Computed values

Within r2SCAN, VW₂B₄ (space group Immm) is found to have a unscreened plasma energy of free electrons of 4.88 eV, a least unscreened plasma energy over polarisations of 4.24 eV, a plasmonic quality −ε1/ε2 at 633 nm of 0.47, a sunlight absorbed by an opaque piece of 34 %, a daylight through a 10 nm film of 24 % and a width of hyperbolic range of 0.00 eV.
Within r2SCAN+rVV10, Nb₂Se₉ (space group C2/c) is found to have an electron mass (at 10° from c) of 0.42 m_e, an electron mass (along b) of 2.2 m_e and an electron mass (at 10° from the normal to the bc plane) of 2.3 m_e.
Ac₃Ta₂N₅S₂ (space group I4/mmm) was studied in r2SCAN, where its electrons per atom (filled shells, N 2p) equals 4.0, its band centre from the valence band top (filled shells, N 2p) equals -2.76 eV, its electrons per atom (filled shells, S 3p) equals 4.5 and its band centre from the valence band top (filled shells, S 3p) equals -2.39 eV.
CuSbTe (space group P2₁3) was studied in r2SCAN, where its plasma frequency equals 2.59 eV, its rms Fermi velocity equals 3.32 ×10⁵ m/s and its resistivity times mean free path equals 25.9 ×10⁻¹⁶ Ω m².
Within r2SCAN, Ca₂Al₃Sn (space group R3̄m) is found to have a mean Bader basin volume (Ca) of 15.0 Å³, a mean Bader basin volume (Al) of 23.1 Å³ and a mean Bader basin volume (Sn) of 36.2 Å³.
Sc₄Co₃Ni (space group P4/mmm) was studied in r2SCAN, where its permittivity at 633 nm (ε1) equals 4.6 and its permittivity at 633 nm (ε2) equals 14.
Within r2SCAN, La2NiPt (space group Amm2) is found to have a mean Bader basin volume (La) of 23.0 Å³, a mean Bader basin volume (Ni) of 22.2 Å³ and a mean Bader basin volume (Pt) of 28.5 Å³.
PbLuCuSe₂S (space group Cmcm) was studied in r2SCAN, where its energy above hull equals 12 meV/atom, its cohesive energy equals 4.37 eV/atom, its density equals 7.84 g/cm³ and its formation energy with spin-orbit coupling equals -1.145 eV/atom.
La6TeSe2S3 (space group C2/m) was studied in r2SCAN+rVV10, where its resistivity times mean free path along worst axis equals 57.3 ×10⁻¹⁶ Ω m².
Y₄GaSiN (space group Cmcm) was studied in r2SCAN, where its volume equals 23.0 Å³/atom.
Within r2SCAN, CsRb₂K(TeO₃)₂ (space group P321) is found to have a field gradient Vzz (Te) of -37.3 ×10²¹ V/m², a field gradient's asymmetry (Te) of 0.00, a field gradient Vzz (O) of 10.7 ×10²¹ V/m², a field gradient's asymmetry (O) of 0.15, a quadrupole coupling size (O) of 6.61 MHz and a highest NQR line (O) of 1.97 MHz.
Au3InGaSb (space group P21/m) was studied in r2SCAN, where its states at the Fermi level per eV per atom of its element (Sb 5p) equals 0.57.
Within r2SCAN, Ba₄AlSi₃ (space group Pmm2) is found to have a mean Bader charge (Ba) of 1.11 e, a mean Bader charge (Al) of -0.03 e and a mean Bader charge (Si) of -1.47 e.
MgHf₂Cu₆ (space group P6/mmm) was studied in r2SCAN, where its width of hyperbolic range equals 0.00 eV and its mean interband ε2 from 800 to 2500 nm equals 54.
Ba₃Fe₂TiO₉ (space group P6₃mc) was studied in r2SCAN+U, where its bulk over shear modulus equals 1.81, its longitudinal sound speed equals 6.18 km/s, its transverse sound speed equals 3.49 km/s, its mean sound speed equals 3.88 km/s, its Debye temperature equals 490 K and its minimum lattice thermal conductivity equals 1.3 W/(m K).
Within r2SCAN+rVV10, La₄AsTe₃ (space group R3̄m) is found to have an elastic constant (C11) of 103 GPa, an elastic constant (C12) of 31.9 GPa, an elastic constant (C13) of 52.4 GPa, an elastic constant (C33) of 84.4 GPa, an elastic constant (C44) of 51.9 GPa and an elastic constant (C14) of -24.7 GPa.
Within r2SCAN+rVV10, In₂GaAs₃ (space group I4̄m2) is found to have a distance to the next valence band of 0.00 eV.
ordered Ta₀.₀₆₂₅Nb₀.₉₃₇₅ (space group Cmmm) was studied in r2SCAN (remark: metallic, and in good metals electrons carry most of the heat), where its bulk over shear modulus equals 6.80, its longitudinal sound speed equals 4.83 km/s, its transverse sound speed equals 1.69 km/s, its mean sound speed equals 1.92 km/s, its Debye temperature equals 218 K and its minimum lattice thermal conductivity equals 0.66 W/(m K).
Within r2SCAN+rVV10, EuAg₂Te₂ (space group P3̄m1) is found to have an other spins edge below the valence band top of 1.13 eV and an other spins edge above the conduction band bottom of 0.17 eV.
Within r2SCAN, Y₁₂Fe₃In₂ (space group I4/mmm) is found to have a volume of 27.6 Å³/atom.
Within r2SCAN+rVV10, C₂₂H₁₈Br₂N₂O₈ (space group C2/m) is found to have a nearest neighbours (H–N) of 1.02 Å, a nearest neighbours (C–H) of 1.08 Å, a nearest neighbours (H–O) of 1.18 Å, a nearest neighbours (C–O) of 1.24 Å, a nearest neighbours (C–C) of 1.39 Å and a nearest neighbours (C–Br) of 1.90 Å.
Within r2SCAN, Sc₂HfC₂ (space group R3̄m) is found to have an absorption of a small sphere in water (400 to 700 nm) of 17 μm²/μm³ and an absorption of a small sphere in water (700 to 1350 nm) of 9.3 μm²/μm³.
Within r2SCAN+rVV10, Cs4AuBr2Cl (space group P2/m) is found to have an energy above hull of 61 meV/atom, a cohesive energy of 3.03 eV/atom, a density of 4.24 g/cm³ and a formation energy with spin-orbit coupling of -1.617 eV/atom.
HfZr3Nb8 (space group R3m) was studied in r2SCAN, where its mean Bader basin volume (Hf) equals 18.0 Å³, its mean Bader basin volume (Zr) equals 17.2 Å³ and its mean Bader basin volume (Nb) equals 21.4 Å³.
Mg₃RhIr₂Sn₃ (space group P6̄2m) was studied in r2SCAN, where its plasma frequency equals 4.40 eV, its rms Fermi velocity equals 5.48 ×10⁵ m/s, its resistivity times mean free path equals 16.0 ×10⁻¹⁶ Ω m², its lowest plasma frequency equals 3.78 eV, its highest plasma frequency equals 4.68 eV and its resistivity times mean free path along best axis equals 15.1 ×10⁻¹⁶ Ω m².
YMnRuC₂ (space group I4̄m2) was studied in r2SCAN, where its field gradient Vzz (Y) equals -5.84 ×10²¹ V/m², its field gradient's asymmetry (Y) equals 0.00, its field gradient Vzz (Mn) equals 5.27 ×10²¹ V/m², its field gradient's asymmetry (Mn) equals 0.00, its quadrupole coupling size (Mn) equals 42.1 MHz and its highest NQR line (Mn) equals 12.6 MHz.
C₈H₁₀Cu₂F₄N₄O₂ (space group P2₁/c) was studied in r2SCAN+rVV10, where its quadrupole coupling size (O) equals 6.51 MHz and its highest NQR line (O) equals 1.81 MHz.
La2Cu3Si5 (space group Ibam) was studied in r2SCAN, where its unscreened plasma energy of free electrons equals 4.05 eV, its least unscreened plasma energy over polarisations equals 2.70 eV, its lowest plasmon equals 15.21 eV, its plasmonic quality −ε1/ε2 at 633 nm equals 0.02, its sunlight absorbed by an opaque piece equals 40 % and its daylight through a 10 nm film equals 19 %.
La₆CuAg (space group I4/mmm) was studied in r2SCAN, where its mean Bader basin volume (La) equals 33.1 Å³, its mean Bader basin volume (Cu) equals 27.9 Å³ and its mean Bader basin volume (Ag) equals 31.0 Å³.
C₂₄H₁₈Cl₄Mn₂N₁₂ (space group P1̄) was studied in r2SCAN+rVV10, where its gap slope with pressure equals -74.3 meV/GPa, its calculated gap slope with log volume equals 1.05 eV, its calculated least direct gap slope with log volume equals 0.96 eV, its log moment slope with log volume equals 0.00 and its hydrostatic bulk modulus equals 14.2 GPa.
Within r2SCAN, AgGa (space group Pmmn) is found to have a mean Bader charge (Ag) of -0.15 e and a mean Bader charge (Ga) of 0.15 e.
FeP3O9 (space group P212121) was studied in r2SCAN+U, where its energy above hull equals 8 meV/atom and its density equals 3.19 g/cm³. When FeP3O9 (amorphous) is measured, the density is 2.8 g/cm³ (melt-quenched glass).